La6IrAg5 in Cmmm; DFT-r2SCAN; calculated band gap with SOC 0.00 eV
CaScAu4Ga2 in R-3m; DFT-r2SCAN; calculated band gap with SOC 0.00 eV
HfNbMnFe in F-43m; DFT-r2SCAN; calculated band gap with SOC 0.00 eV
HfNbAg2Ge4 in No. 99; DFT-r2SCAN; calculated band gap with SOC 0.00 eV
Sc2ZrAu4Zn2 in No. 38; DFT-r2SCAN; calculated band gap with SOC 0.00 eV
Mg2Pd8Sb in No. 12; DFT-r2SCAN; calculated band gap with SOC 0.00 eV
K4Y3BiO8 in No. 166; DFT-r2SCAN; calculated band gap with SOC 2.91 eV
Ca2GaBi2 in No. 36; r2SCAN+rVV10; calculated band gap with SOC 0.00 eV
Li4Yb3Si2N6 in No. 12; DFT-r2SCAN; calculated band gap with SOC 0.00 eV
half-Heusler LuPdBi; DFT-r2SCAN; calculated band gap with SOC 0.00 eV
Y4BTe3 in Cmmm; r2SCAN+rVV10; calculated band gap with SOC 0.00 eV
IrAgBi6 in No. 12; r2SCAN+rVV10; calculated band gap with SOC 0.00 eV
Ba3Tl4Sb4 in No. 71; r2SCAN+rVV10; calculated band gap with SOC 0.00 eV
Ba2PtRhN2 in No. 47; DFT-r2SCAN; calculated band gap with SOC 0.00 eV
Ag2AuBi in No. 63; DFT-HSE06; calculated band gap with SOC 0.00 eV
La7Sn in No. 225; DFT-r2SCAN; calculated band gap with SOC 0.00 eV
YPd2Sn4 in No. 62; DFT-r2SCAN; calculated band gap with SOC 0.00 eV
Sc4GaTe2Se in No. 10; DFT-r2SCAN; calculated band gap with SOC 0.00 eV
Na4CdU3N8 in R-3m; DFT-HSE06; calculated band gap with SOC 1.93 eV
Hf2Pd4Cu3 in No. 12; DFT-r2SCAN; calculated band gap with SOC 0.00 eV
ScMgIrPt in No. 99; DFT-r2SCAN; calculated band gap with SOC 0.00 eV
Ca3AgAu in No. 6; DFT-r2SCAN; calculated band gap with SOC 0.00 eV
Ca2Ir2Ge2C in No. 12; DFT-r2SCAN; calculated band gap with SOC 0.00 eV
Ba3CaTe2O9 in No. 164; DFT-HSE06; calculated band gap with SOC 0.00 eV
ordered W0.25Mo0.75 in No. 8; DFT-r2SCAN; calculated band gap with SOC 0.00 eV
BaAu3Ga in No. 129; DFT-r2SCAN; calculated band gap with SOC 0.00 eV
Pd4PtAu in P4/mmm; DFT-r2SCAN; calculated band gap with SOC 0.00 eV
Y2PtN2 in No. 139; DFT-HSE06; calculated band gap with SOC 0.00 eV
TlRa2Ca3Cu4O11 in No. 25; DFT-r2SCAN; calculated band gap with SOC 0.00 eV
Ti3BiH in No. 221; DFT-r2SCAN; calculated band gap with SOC 0.00 eV
Pt5SiAs in No. 123; DFT-r2SCAN; calculated band gap with SOC 0.00 eV
BiMnSn2Se5 in Cmc21; r2SCAN+rVV10; calculated band gap with SOC 0.00 eV